Simulation summary

tetragonal CNZr₂ (P4/mmm, #123), point defect O_N, 1 in 8
functional: GGA-PBEsol
N(E) within ~0.4 eV of EF: 0.256 states/eV per atom

CuAu-ordered GaInP₂ (P4̄m2, #115), point defect Cd_Ga, 1 in 8
functional: GGA-PBEsol
remark: doubtful
energy of substitution: 1.16 eV

trigonal Ge₂Sc₂Se₅ (P3̄m1, #164), 2D sheet, 1 layer
functional: HSE
calculated energy band gap: 1.36 eV

rocksalt zirconium nitride(001) (Fm3̄m, #225), 11.4 Å film
functional: GGA-PBE
WF: 2.36 eV
experiment: ZrN (Fm-3m): work function 3.9 eV

monoclinic SiTe₆Ti₂(010) (C2/m, #12), 3.6 Å film
functional: revPBE
ionisation energy: 4.91 eV

tetragonal CGeSi₂ (P4̄m2, #115)
functional: GGA-PBE
bulk elastic modulus: 115 GPa

tetragonal In₃P₂Sb (I4̄m2, #119)
functional: PET-OMAD-S (machine-learned potential)
Voigt–Reuss–Hill shear modulus: 23.26 GPa
E_Hill: 61.04 GPa
Hill-averaged Poisson ratio: 0.312
speed of sound (longitudinal, polycrystalline): 4.056 km s⁻¹
transverse sound velocity vt of the polycrystalline aggregate: 2.119 km s⁻¹
Debye temperature (elastic): 231.8 K

monoclinic In₃N₈Sc₃Y₂ (Pm, #6)
functional: r²SCAN
average electron effective mass: 0.31 m_0

tetragonal germanium disulfide (P4₂/nmc, #137), 2D sheet, 1 layer
functional: HSE06@PBE
calculated energy band gap: 2.57 eV
experiment: bulk GeS2 (phase not stated): band gap 3.4 eV

trigonal S₃SeZn₄(112̄0) (P3m1, #156), 5.7 Å film
functional: HSE06@PBE
calculated smallest direct gap: 3.844 eV

MoCoNi3Si7 (R3m)
functional: r²SCAN
unit cell dimension a: 3.777 angstrom
c-axis lattice parameter: 38.54 angstrom

SnSi5C6 (R3), In substituting for Si (site 1 of 3), 10% In
functional: GGA-PBEsol
calculated width of the largest electronic gap close to EF: 1.808 eV
calculated gap between the highest occupied and lowest unoccupied levels: 0.000 eV